First-principles data

compound & symmetry & system & method & remark & total-energy difference E − E_Pmmm [meV/atom] \\
\hline
Hf$_{2}$ZnAl & Amm2 & - & HSE06 hybrid DFT & doubtful: it includes the strain energy of another functional's geometry & -75.61 \\
CsSnI$_{2}$Br & Pmmm & P21/m starting geometry & MACE-MPA-0 (machine-learned potential) & - & 0.000 \\
KAgO$_{2}$ & Cmcm & - & CAM-B3LYP & doubtful: it includes the strain energy of another functional's geometry & -25.75 \\